First-principles data

We ran DFT (r2SCAN) on Ru migration by the interstitial mechanism in HfSiO4 in I41/amd (path: the lowest for long-range travel along one line, charge +2) (remark: a change of spin could lower the barrier; the supercell may bias an open shell's anisotropy; a doubtful electronic state; not checked against measurements) and found that its lowest principal value of the saddle's elastic dipole less the ground state's orientation average (positive if it expands the crystal) is -2.1 eV, its middle principal value of the saddle's elastic dipole less the ground state's orientation average (positive if it expands the crystal) is 10.4 eV and its highest principal value of the saddle's elastic dipole less the ground state's orientation average (positive if it expands the crystal) is 15.5 eV.

When platinum interstitial migration in cubic O3Y2 (path: the lowest for long-range travel, charge +2) is calculated with DFT-PBEsol (remark: a rival form or path lies close; not checked against measurements), the lowest principal value of the saddle's elastic dipole less the ground state's orientation average (positive if it expands the crystal) is -15.0 eV, the middle principal value of the saddle's elastic dipole less the ground state's orientation average (positive if it expands the crystal) is -3.0 eV and the highest principal value of the saddle's elastic dipole less the ground state's orientation average (positive if it expands the crystal) is 7.8 eV.

When Fe migration by the interstitial mechanism in BN in F-43m (path: the lowest for long-range travel, charge 0) is calculated with DFT-PBEsol (remark: a rival form or path lies close; not checked against measurements), the lowest principal value of the saddle's elastic dipole less the ground state's orientation average (positive if it expands the crystal) is -22.1 eV, the middle principal value of the saddle's elastic dipole less the ground state's orientation average (positive if it expands the crystal) is 8.8 eV and the highest principal value of the saddle's elastic dipole less the ground state's orientation average (positive if it expands the crystal) is 21.2 eV.

When Cu migration by the interstitial mechanism in rutile GeO2 in P42/mnm (path: the lowest for long-range travel along one line, charge +1) is calculated with DFT-PBEsol (remark: a rival form or path lies close; not checked against measurements), the lowest principal value of the saddle's elastic dipole less the ground state's orientation average (positive if it expands the crystal) is -2.5 eV, the middle principal value of the saddle's elastic dipole less the ground state's orientation average (positive if it expands the crystal) is -0.1 eV and the highest principal value of the saddle's elastic dipole less the ground state's orientation average (positive if it expands the crystal) is 6.5 eV.

We ran DFT (r2SCAN) on N migration by the interstitial mechanism in zinc-blende ZnS in F-43m (path: the lowest for long-range travel, charge -1) (remark: a rival form or path lies close; not checked against measurements) and found that its lowest principal value of the saddle's elastic dipole less the ground state's orientation average (positive if it expands the crystal) is -4.0 eV, its middle principal value of the saddle's elastic dipole less the ground state's orientation average (positive if it expands the crystal) is 1.2 eV and its highest principal value of the saddle's elastic dipole less the ground state's orientation average (positive if it expands the crystal) is 4.3 eV.

When Ga migration by the vacancy mechanism in hcp Co in P63/mmc (path: the lowest for long-range travel, on Co's site, paired with a vacancy of Co) is calculated with RPBE (remark: a rival form or path lies close; this method missed its lab check), the lowest principal value of the saddle's elastic dipole less the ground state's orientation average (positive if it expands the crystal) is -1.1 eV, the middle principal value of the saddle's elastic dipole less the ground state's orientation average (positive if it expands the crystal) is -0.4 eV and the highest principal value of the saddle's elastic dipole less the ground state's orientation average (positive if it expands the crystal) is 8.2 eV.

When diffusion of indium-site scandium via indium vacancies in bixbyite In2O3 (path: the lowest for long-range travel, charge -3) is calculated with hybrid DFT (HSE06) (remark: a rival form or path lies close; not checked against measurements), the lowest principal value of the saddle's elastic dipole less the ground state's orientation average (positive if it expands the crystal) is -3.0 eV, the middle principal value of the saddle's elastic dipole less the ground state's orientation average (positive if it expands the crystal) is 1.8 eV and the highest principal value of the saddle's elastic dipole less the ground state's orientation average (positive if it expands the crystal) is 10.1 eV.

We ran hybrid DFT (HSE06) on platinum interstitial migration in c-AsB (path: the lowest for long-range travel, charge 0) (remark: not checked against measurements) and found that its lowest principal value of the saddle's elastic dipole less the ground state's orientation average (positive if it expands the crystal) is -7.7 eV, its middle principal value of the saddle's elastic dipole less the ground state's orientation average (positive if it expands the crystal) is 9.7 eV and its highest principal value of the saddle's elastic dipole less the ground state's orientation average (positive if it expands the crystal) is 13.3 eV.